DFT results

Hf₅Fe₄Cu in P4/mmm
functional: PET-OMat-S (machine-learned potential)
formation energy: -0.29 eV per atom

Al₂Ga₂PAs₃ in F4̄3m
functional: PET-OMAD-S (machine-learned potential)
formation energy: -0.39 eV per atom

In₃AlP₂Sb₂ in P3m1
functional: r2SCAN
a-axis length: 4.312 angstrom
unit-cell parameter c: 14.31 angstrom
ρ: 4.878 g/cm^3
average nearest-neighbor distance: 2.590 angstrom
minimum first-shell distance around In: 2.564 angstrom
longest center-to-vertex distance in the In coordination polyhedron: 2.833 angstrom

LaY₅IrSe₂ in Amm2
functional: PBEsol
formation energy: -0.94 eV per atom

MgAg2SnS4 in P-42m
functional: SevenNet-l3i5 (machine-learned potential)
remark: without LO-TO splitting
maximum zone-center phonon frequency (no LO-TO splitting): 313 cm⁻¹

Hf₂V₂SiGe in Cmcm
functional: PBEsol
V/N: 15.8 Å³ per atom

UCr2 in Imma
functional: SevenNet-0 (machine-learned potential)
formation energy: 0.06 eV per atom

Ir₄Au₅Ni in P4/mmm
functional: LDA
magnetization M: 0.08 μ_B/atom

AlBiSe in Pnma, with the lattice vectors of AlBiTe
functional: r2SCAN
remark: doubtful
optical extinction coefficient at a wavelength of 589 nm: 0.603

YB₆ in Pm3̄m, +3% uniaxial deformation along [111]
functional: r2SCAN
V/N: 9.8 Å³ per atom

RbLi₃S₂ in C2/m
functional: AM05
m_e*: 0.34 mₑ

Cd₂Hg₂ZnSe₅ in I4̄m2, -2% uniaxial deformation along [001]
functional: HSE06
V/N: 27.9 Å³ per atom